First-principles data

Formula & Symmetry & System & Method & Remark & Result & measured \\
\hline
α-tungsten monocarbide & - & - & PET-OMat-S (machine-learned potential) & - & incompressibility 377 GPa & bulk modulus 384 GPa (WC type) \\
gallium bismide & Pm$\bar{3}$m & - & GGA-PBE & doubtful: it includes the strain energy of another functional's geometry & E$_f$ 0.14 eV per atom & - \\
Sc$_2$Ge$_2$Te$_5$ & P$\bar{3}$m1 & at 6 GPa & rev-vdW-DF2 & doubtful: the gap is so narrow that the bands may be inverted & directional harmonic mean hole mass ⟨1/m$_h$*⟩⁻¹ 0.234 m_0 & - \\
Sc2O3 & P-3m1 & - & PBE0 & - & calculated lowest direct band-gap energy E$_{dir}$ 6.449 eV & Sc2O3 (Ia-3): band gap 6.0 eV (approximate) \\
Sc$_3$SbSe$_3$Te$_3$ & Pm & - & PBE+rVV10L & doubtful: it includes the strain energy of another functional's geometry & E$_f$ -1.07 eV per atom & - \\
PdTaNbS6 & - & sheet & AM05 & - & E$_{vac}$ − E$_F$ 5.49 eV & - \\
InAlAsSb & Pmm2 & biaxially strained by -1% in the (001) plane & PET-MAD-S 1.6 (machine-learned potential) & - & lowest zone-center optical phonon frequency (negative if imaginary) 58.82 1/cm & - \\
HfCoIrSi2 & Cmme & - & PET-OMat-S (machine-learned potential) & - & incompressibility 195 GPa & - \\
rock-salt titanium(III) nitride & Fm$\bar{3}$m & - & GGA-PBEsol & - & incompressibility 301 GPa & bulk modulus 325 GPa (cubic) \\
anatase hafnium(IV) oxide & - & - & GGA-PBEsol & - & calculated energy band gap 4.47 eV & HfO2 (phase not stated): band gap 5.68 eV \\
CaBi$_2$Pb & P4/mmm & - & WC & - & D(E) averaged from about 0.2 eV below to about 0.2 eV above E$_F$ 0.584 states/eV per atom; average v$_F$ 6.821 10⁵ m/s & - \\
RbAg$_7$Co$_2$O$_6$ & C2/m & - & PBE+U & - & a-axis length 10.67 Å; lattice parameter b 4.298 Å; lattice parameter c 11.34 Å; conventional-cell β 94.80 ° & - \\
PbBi & Pm$\bar{3}$m & - & GGA-PBE & - & average volume per atom 32.0 Å³ per atom & - \\
HfTi$_2$RuO$_8$ & Pm & - & MACE-MPA-0 (machine-learned potential) & - & lowest zone-center optical phonon frequency (negative if imaginary) -160.1 1/cm & - \\
K$_2$ZrWO$_6$ & P4/mmm & [110], [001] shear strain component = +4.5% & GGA-PBE & - & calculated energy band gap 0.00 eV & - \\
NbGeCSi & P3m1 & - & PET-OMAD-S (machine-learned potential) & - & lowest zone-center optical phonon frequency (negative if imaginary) 124.5 1/cm & - \\